Simulation summary

| formula | space group | case | theory | result |
|---|---|---|---|---|
| C<sub>18</sub>H<sub>8</sub>Se<sub>4</sub> | P2<sub>1</sub>/c | lattice fixed to that of C<sub>18</sub>H<sub>8</sub>S<sub>4</sub> | TASK | calculated band gap 2.12 eV |
| Al1 Ga4 In1 La2 Pd2 | Pmm2 | - | r²SCAN | calculated band gap 0.00 eV |
| La6InPb2 | P-62m | - | r2SCAN+SOC | average volume per atom 34.4 Å3/atom |
| Sr8RuPtO12 | R-3 | - | PBEsol+DMFT | calculated band gap 0.53 eV |
| Ti-Cu compound TiCu<sub>3</sub> | Fm-3m | - | PET-OMAD-S (machine-learned potential) | lowest zone-center optical phonon frequency (negative if imaginary) 152.0 1/cm |
| MgHg3S4 | R3m | +2% uniaxial strain along [1-100] | GGA-PBEsol | E<sub>strained</sub> − E<sub>unstrained</sub> 1.409 meV/atom; uniaxial tensile stress (negative in compression) 0.959 GPa |
| Pd-Ni-Au-Sn compound Pd<sub>6</sub>Ni<sub>2</sub>AuSn<sub>3</sub> | C2/m | - | r²SCAN | average nearest-neighbor distance at the 12-coordinate Au site 2.836 Å |
| CaAuP (calcium gold phosphide) | P-6m2 | - | r²SCAN | E<sub>form</sub> -1.01 eV atom⁻¹ |